F on C's site in 4H-SiC in P63mc (4H polytype, hexagonal (h) C site, charge -1, F relaxed off the site) was studied in DFT-r2SCAN, where its F self-force constant along the softest principal axis equals 3.4 eV/Å², its on-site force constant of F along the intermediate principal axis equals 6.2 eV/Å² and its on-site force constant of F along the stiffest direction equals 24.9 eV/Å².

Within DFT-r2SCAN, F replacing As (F_As) in cubic boron arsenide in F-43m (charge +1, 1 unpaired electron, F relaxed off the site) is found to have a F self-force constant along the softest principal axis of 2.9 eV/Å², an on-site force constant of F along the intermediate principal axis of 3.0 eV/Å² and an on-site force constant of F along the stiffest direction of 22.6 eV/Å².